{"formula": "W2FePt", "sg": "#139", "xc": "r²SCAN", "states at the Fermi level [per eV per atom]": 0.44}